DFT results

| Compound | System | Theory | Remark | Result |
|---|---|---|---|---|
| gas-phase reaction Ga(Me-amd)3 + H2O → Ga(OH)(Me-amd)2 + HMe-amd | Me-amd: N,N'-dimethylacetamidinato | transition-state theory on ωB97M(2)//PBE0-D3(BJ) | not checked against measurements; the saddle lies below the separated products; the reactants first form a complex; the barrier from the reactants' complex may be much higher | log10 of the pseudo-first-order rate constant in s⁻¹ at 100 Pa of co-reactant and 200 °C 4.7; log10 of the pseudo-first-order rate constant in s⁻¹ at 100 Pa of co-reactant and 300 °C 3.9; log10 of the pseudo-first-order rate constant in s⁻¹ at 100 Pa of co-reactant and 400 °C 3.4 |
| gas-phase reaction In(OMe)3 + H2O → In(OH)(OMe)2 + MeOH | - | transition-state theory on r2SCAN-D4//PBE0-D3(BJ) | not checked against measurements; the saddle lies below the separated products; the reactants first form a complex; the barrier from the reactants' complex may be much higher; at the collision or kT/h limit | log10 of the pseudo-first-order rate constant in s⁻¹ at 100 Pa of co-reactant and 400 °C 6.9 |